According to PBEsol, nitrogen incorporated on the oxygen sublattice (NO) (next to 2 W) in iridium tungsten oxide (IrWO5) (space group Amm2, #38) (10% N doping) (remark: doubtful: this method may have relaxed the cell to another structure than the given one) has a DOS near E_F (about ±0.4 eV) of 0.249 states/eV per atom.

At the WC level, a neutral germanium interstitial (Ge(i)) in CaAg2GeF8 (space group Cmmm, #65) (24-atom host supercell) shows a calculated width of the largest electronic gap close to E_F of 1.798 eV and a calculated electronic gap between occupied and empty levels of 0.337 eV.

At the rVV10 level, a 2D sheet of Ta2CSb2 (space group R-3m, #166) (2 ML) (remark: doubtful) shows an E_vac − E_F of 4.5 eV.

At the r2SCAN level, the (110) surface plane of Ti-W-Ru compound Ti2WRu (space group P4/mmm, #123) (8.7 Å thick film) shows a surface energy per unit area of 2.8 J/m².

At the M06-SX level, Ga3P2As (space group P3m1) shows a calculated width of the largest electronic gap close to E_F of 1.897 eV and a calculated electronic gap between occupied and empty levels of 1.897 eV.

According to DD-r²SCANH, K2CaMgAs2 (space group P-4m2) has a calculated width of the largest electronic gap close to E_F of 2.465 eV and a calculated electronic gap between occupied and empty levels of 2.465 eV.

According to PBEsol, In3NAsSb (space group Cm, #8) has a DOS near E_F (about ±0.4 eV) of 0.152 states/eV per atom.

At the r2SCAN level, the (001) surface of V2Ni3 (space group Cmcm) (8.2 Å film) (remark: doubtful) shows a magnetization M of 0.5 μB per atom.

According to PBEsol, a (100) film of Y4Al2O (about 11 Å thick (on the ordered crystal's own axes)) has an E_vac − E_F of 3.1 eV.

According to optB88-vdW, a neutral interstitial nitrogen atom (N(i)) in Co-Pt-Ni compound Co2Pt5Ni5 (space group C2/m, #12) (36-atom host supercell) (remark: doubtful) has a M_tot per cell of 23.27 μB.

According to r2SCAN, a (001) film of La5RuTe4 (about 10 Å thick (on the ordered crystal's own axes), with Ti for the outermost Ru) has a DOS near E_F (about ±0.2 eV) of 0.444 states/eV per atom, a spin polarisation in the vicinity of the Fermi level of 27.76 % and a largest atomic spin magnetic moment of 2.138 μB.

At the HSE06 level, In2SiS (space group P-4m2) shows a cell volume per atom of 27 A^3/atom.